Calculated properties

Q: What does r2SCAN give for a Ga atom (bonded to 4 O; 2.32 Å from the defect) at an O vacancy (charge +2; the missing O was bonded to 1 In and 2 Ga; nearest metals In at 2.1 Å, Ga at 2.3 Å, Ga at 2.5 Å, Ga at 2.6 Å and Ga at 3.5 Å) in amorphous phase of In-Ga-Zn-O with 2:3:1 cation stoichiometry (remark: not checked against measurements; a learned potential made the glass; without the cell's charged background, about 0.2 eV higher per unit of positive charge; with the core hole its sign may differ)?
A: The Ga 1s binding energy shift in the initial-state approximation, relative to the Ga mean in the pristine film is 0.27 eV and the Ga 1s binding energy shift in the initial-state approximation, relative to the same atom without the defect is 0.02 eV.